Compound; Space group; System; Theory; Remark; Result
CoPt₅; Cmmm; (010)-oriented surface, thickness t = 5.8 Å; N12; doubtful; DOS spin polarization near EF -33.61 %
Cs2CaCdI6; P-3m1; (10-10) surface, 7.1 Å film; PBEsol+D3(BJ); -; ionization potential (IP) 5.51 eV
rock-salt ScS; Fm-3m; In substituting for Sc, 1 in 27; r²SCAN+D3(BJ)-ATM; -; substitutional energy 4.06 eV
CsI₂; C2/m; -; DFT (PBEsol); -; cell volume per atom 54.1 Å3/atom
La₃MnAlS₇; P6₃; substitutional gallium on the manganese site (Ga_Mn), 1-in-4 replacement; PET-OMat-S (machine-learned potential); not the ground state; substitutional energy 0.59 eV
In3GaAl2AsP5; Cm; -; SCAN+rVV10; doubtful: it includes the strain energy of another functional's geometry; excess enthalpy over a mechanical mixture of Cm In₃GaAl₂As₆ and Cm In₃GaAl₂P₆ 8.296 meV atom⁻¹
BiTeSe₄; P2/m; -; HSE06+D3(BJ); -; theoretical electronic band gap 0.00 eV
Ca₃Mg₄Y₂; -; (0001) film, approximately 10 Å thick, indexed in the ordered unit cell, with Ba on the outermost Ca sites; SCAN+rVV10; -; theoretical electronic band gap 0.00 eV
PtNiZn₃; C2/c; (001)-oriented surface, thickness t = 8.6 Å; SG4; -; density of states within about 0.2 eV of the Fermi energy 0.404 states/eV per atom
CaLaNiCu; Amm2; -; DFT (PBEsol); -; cell volume per atom 22.2 Å3/atom
TaWMo; Fmm2; (100)-oriented surface, thickness t = 7.9 Å; DFT (r2SCAN); -; work function 4.06 eV
ordered In₀.₂Al₀.₈Sb; I4̄m2; (100)-oriented surface, thickness t = 4.4 Å; DFT (r2SCAN); -; theoretical electronic band gap 1.54 eV